DFT results

compound, case, functional, remark, result
unfunctionalized (0001) face of hexagonal La2O3, "C atom (in C4F3; bonded to 2 C, and to La of the surface) of reacted hexafluorobutadiene (split into 3 × F (on La) and C4F3 (on La and O)), adsorbed at a surface density of 0.83 × 10¹⁴ per cm²", PBEsol ΔSCF on r2SCAN+rVV10 geometries, "not checked against measurements; other products may be lower; a little less sure, as it converged slowly", C 1s CLS vs. gaseous C4F6 (C bonded to 2 C and F) -4.89 eV
"HfO2(-111) (monoclinic, hydroxylated, 2.3 terminal OH nm⁻² + 2.3 bridging OH nm⁻²)", "C atom (bonded to 3 H and C; one of 4 alike) of intact adsorbed SiH3(NiPr2), adsorbed at a surface density of 0.76 × 10¹⁴ per cm²", r2SCAN ΔSCF on r2SCAN+rVV10 geometries, not checked against measurements, "C 1s CLS vs. the C site with 3 H and one C as bonded neighbors in gas-phase SiH3(NiPr2) -0.77 eV; C 1s chemical shift in the initial-state approximation, referenced to carbon bonded to 3 H and one C in the free SiH3(NiPr2) molecule 0.10 eV"
low-cristobalite SiO2 (101) facet terminated by single silanols at 4.9/nm², "C atom (in C3H9ClSbSiTe; bonded to 3 H and Si; one of 3 alike) of the adsorbed product of the step O-SbCl2* + Te(SiMe3)2 → O-SbCl(Te(SiMe3))* + SiMe3Cl (earlier: SbCl3 binds at O-H and loses Cl as HCl), adsorbed at a surface density of 0.61 × 10¹⁴ per cm²", r2SCAN ΔSCF on r2SCAN+rVV10 geometries, "not checked against measurements; the product may have lower forms; less sure, as electrons probably drifted into a level that the hole pulls down", core-level C 1s binding-energy shift (relative to C bonded to 3 H and Si in gaseous Te(SiMe3)2) -0.33 eV; final-state (screening) part of the C 1s shift (relative to C bonded to 3 H and Si in gaseous Te(SiMe3)2) -0.51 eV
hydroxylated m-ZrO2(-111) at a bridging OH coverage of 4.5 nm⁻², "C atom (bonded to 3 H and C; one of 4 alike) of intact adsorbed Si(OEt)4, adsorbed at a surface density of 0.75 × 10¹⁴ per cm²", PBEsol ΔSCF on r2SCAN+rVV10 geometries, not checked against measurements; a bond of the surface opens, core-level C 1s binding-energy shift relative to C bonded to 3 H and C in gaseous Si(OEt)4 -0.51 eV